First-principles data

Calculations on the saddle point for the gas-phase ZrCl$_{4}$ + PH$_{3}$ → Zr(PH$_{2}$)Cl$_{3}$ + HCl protonolysis reaction (singlet path) with ωB97X-D3(BJ) yield an incipient H–Cl bond distance of 1.44 Å and a Mayer's bond order for the nascent hydrogen-chlorine bond of 0.60.

With ωB97X-D3(BJ), we obtain for the PtCl2(CO)2 + CH3CH2OH → Pt(CH3CH2O)Cl(CO)2 + HCl protolysis transition state in the gas phase (singlet pathway) an incipient H–Cl bond distance of 2.02 Å and a Mayer's bond order for the nascent hydrogen-chlorine bond of 0.18.

Calculations on the transition state of the gas-phase protolysis BCl2NH2 + NH3 → BCl(NH2)2 + HCl (singlet path) with ωB97X-D3(BJ) yield an incipient H–Cl bond distance of 1.82 Å and a Mayer's bond order for the nascent hydrogen-chlorine bond of 0.34.

Calculations on the gas-phase protolysis CrO2Cl2 + (CH3)3CNH2 → CrO2((CH3)3CNH)Cl + HCl with ωB97X-D3(BJ) yield a newly formed H–Cl bond distance in product 2 of 1.28 Å and a Mayer bond order between the newly bonded H and Cl atoms in the second product of 0.99.

With ωB97X-D3(BJ), we obtain for the pre-reaction complex of the gas-phase protolysis Mo(OH)$_{3}$Cl + H$_{2}$O → Mo(OH)$_{4}$ + HCl (triplet) a r_H–Cl (bond formed during the reaction) of 2.86 Å and a Mayer bond order for the hydrogen–chlorine bond established in the course of the reaction of 0.00.

Calculations on the saddle point for the gas-phase SiHCl(NH$_{2}$)$_{2}$ + NH$_{3}$ → SiH(NH$_{2}$)$_{3}$ + HCl protonolysis reaction (singlet path, step 2 of 2) with ωB97X-D3(BJ) yield a r_H–Cl (bond formed during the reaction) of 1.51 Å and a Mayer bond order for the hydrogen–chlorine bond established in the course of the reaction of 0.62.

With ωB97X-D3(BJ), we obtain for the reactant complex of the gas-phase protolysis TiCpCl3 + N2H4 → Ti(NH2NH)CpCl2 + HCl (singlet) a r_H–Cl (bond formed during the reaction) of 2.48 Å and a Mayer bond order for the hydrogen–chlorine bond established in the course of the reaction of 0.03.

Calculations on the pre-reaction complex of the gas-phase protolysis Al(NH$_{2}$)$_{2}$Cl + NH$_{3}$ → Al(NH$_{2}$)$_{3}$ + HCl (singlet) with ωB97X-D3(BJ) yield a r_H–Cl (bond formed during the reaction) of 3.14 Å and a Mayer bond order for the hydrogen–chlorine bond established in the course of the reaction of 0.00.